Simulation summary

CdTeI in C2/m, no. 12 was studied in HSE06 with spin-orbit coupling where it matters, over all directions, where its conduction-band effective mass equals 0.28 m0.
Within r2SCAN+rVV10, Nd$_2$O$_2$Te(101) (I4/mmm) grown on CaSO$_4$(001) (Cmcm), fit 3 is found to have an interface separation energy of 0.467 J/m2, a minimum atom–atom distance between film and substrate of 2.20 angstrom and an interface dipole potential step ΔV of -0.833 eV.
Within HSE06 with r2SCAN's spin-orbit shift, In2Se3-tet on MgPSe3 is found to have a calculated band gap of MgPSe$_3$ of 3.04 eV and a calculated band gap of In$_2$Se$_3$-tet of 1.50 eV.
Within r²SCAN, a (031) slab of KBaHg$_6$ in Amm2, no. 38 is found to have a surface energy per unit area of 0.33 J/m2.
Al(111) (Fm$\bar{3}$m) grown on Al$_2$Ge$_2$O$_7$(11$\bar{1}$) (C2/c), fit 2 was studied in r2SCAN+rVV10 (remark: this method failed a lab check: work of separation), where its interface separation energy equals 1.01 J/m2.
Within r2SCAN+rVV10 with HSE06 band edges, the TlBiS$_2$(0001) (R$\bar{3}$m)/NaInSe$_2$(01$\bar{1}$2) (R$\bar{3}$m) heterojunction is found to have a band offset VBM(TlBiS$_2$) − VBM(NaInSe$_2$) of 1.00 eV and a band offset CBM(TlBiS$_2$) − CBM(NaInSe$_2$) of -0.383 eV.
a Hg$_{0.4375}$Zn$_{0.0625}$Cd$_{0.5}$Te/InAlSb (50% In) heterostructure, strained to Zn$_{0.0625}$Cd$_{0.9375}$Te (110) was studied in HSE06 with spin–orbit coupling, where its band offset VBM(Hg$_{0.4375}$Zn$_{0.0625}$Cd$_{0.5}$Te) − VBM(In$_{0.5}$Al$_{0.5}$Sb) equals -0.252 eV, its calculated band gap of Hg$_{0.4375}$Zn$_{0.0625}$Cd$_{0.5}$Te equals 0.554 eV and its calculated band gap of In$_{0.5}$Al$_{0.5}$Sb equals 0.601 eV.
Within r2SCAN+rVV10, GaAs(100) (F$\bar{4}$3m) grown on Ba$_2$OTe(001) (P4/nmm) is found to have an interface separation energy of 0.506 J/m2, a minimum atom–atom distance between film and substrate of 2.68 angstrom and an interface dipole potential step ΔV of 1.30 eV.
Within r2SCAN+rVV10 with HSE06 band edges, R-3m Sb(0001) on I4/mmm Bi2O2Se(103) (remark: this method failed a lab check: a barrier's change between two metals on one substrate) is found to have a Schottky barrier to the conduction band of -0.162 eV and a Schottky barrier to the valence band of 1.11 eV.
Within r2SCAN with HSE06 band edges, Sc on AlGaAs2(110) (remark: this method failed a lab check: a barrier's change between two contacts on one III–V crystal; this method failed a lab check: a barrier's change between two nitrides or other such compounds on Si or Ge) is found to have a Schottky barrier to the conduction band of 0.602 eV and a Schottky barrier to the valence band of 1.14 eV.
P21/m Pt6Si5(001) on Fm-3m Au(100) was studied in r2SCAN+rVV10, where its interface separation energy equals 2.67 J/m2, its minimum atom–atom distance between film and substrate equals 2.51 angstrom and its contact potential difference equals 0.0723 eV.
ZrRu(110) (Pm$\bar{3}$m) grown on Si$_2$N$_2$O(010) (Cmc2$_1$) was studied in r2SCAN+rVV10, where its minimum atom–atom distance between film and substrate equals 2.22 angstrom and its interface dipole potential step ΔV equals -0.149 eV.
P63/mmc Hf2S(0001) on C2/c Ta2O5(111) was studied in r2SCAN+rVV10, where its minimum atom–atom distance between film and substrate equals 2.02 angstrom and its interface dipole potential step ΔV equals 0.379 eV.
Within r2SCAN+rVV10, Re(10$\bar{1}$0) (P6$_3$/mmc) grown on Au(110) (Fm$\bar{3}$m), fit 2 is found to have an interface separation energy of 3.39 J/m2, a minimum atom–atom distance between film and substrate of 2.67 angstrom and a contact potential difference of -0.209 eV.
Within r2SCAN+rVV10, Ni$_2$Si(001) (Pnma) grown on TiC(100) (Fm$\bar{3}$m) is found to have an interface separation energy of 3.07 J/m2, a minimum atom–atom distance between film and substrate of 1.85 angstrom and a contact potential difference of 0.0345 eV.
the SnO$_2$(110) (P4$_2$/mnm)/AlTaO$_4$(010) (Pbcn) heterojunction was studied in r2SCAN+rVV10 with HSE06 band edges, where its band offset VBM(SnO$_2$) − VBM(AlTaO$_4$) equals -0.979 eV and its band offset CBM(SnO$_2$) − CBM(AlTaO$_4$) equals -3.11 eV.
Within r2SCAN+rVV10 with HSE06 band edges, HfSe2 on HfSSe is found to have a band offset CBM(HfSe$_2$) − CBM(HfSSe) of 0.0465 eV.
LiZn(111) (Fd$\bar{3}$m) grown on Ge$_4$As$_2$Te$_7$(0001) (R$\bar{3}$m) was studied in r2SCAN+rVV10 (remark: this method failed a lab check: work of separation), where its interface separation energy equals 0.955 J/m2.
Mo on Si(111) was studied in r²SCAN, where its γ$_{int}$ equals 0.890 J/m2.
Within r2SCAN+rVV10, RbBr(110) (Fm$\bar{3}$m) grown on Si(100) (Fd$\bar{3}$m), fit 4 is found to have an interface separation energy of 0.521 J/m2, a minimum atom–atom distance between film and substrate of 2.48 angstrom and an interface dipole potential step ΔV of -1.78 eV.
a HfNCl/BiTeI van der Waals heterostructure was studied in r2SCAN+rVV10, where its binding energy per unit area equals 11.1 meV Å⁻², its interlayer distance d equals 3.53 angstrom and its potential step due to the interface dipole equals -0.0523 eV.
AuZn(111) (Pm$\bar{3}$m) grown on Cr$_2$AlC(0001) (P6$_3$/mmc) was studied in r2SCAN+rVV10, where its interface separation energy equals 3.84 J/m2, its minimum atom–atom distance between film and substrate equals 2.61 angstrom and its contact potential difference equals -0.244 eV.
WS$_2$ monolayer in contact with Mg(10$\bar{1}$0) was studied in r2SCAN+rVV10 with HSE06 band edges (remark: this method failed a lab check: a barrier's change between two contacts, against spectra), where its Schottky barrier to the conduction band equals 0.394 eV and its Schottky barrier to the valence band equals 1.67 eV.
Within r2SCAN+rVV10, Cr$_2$AlC(0001) (P6$_3$/mmc) grown on RbTmO$_2$(10$\bar{1}$4) (R$\bar{3}$m), fit 2 is found to have a minimum atom–atom distance between film and substrate of 2.06 angstrom and an interface dipole potential step ΔV of 3.65 eV.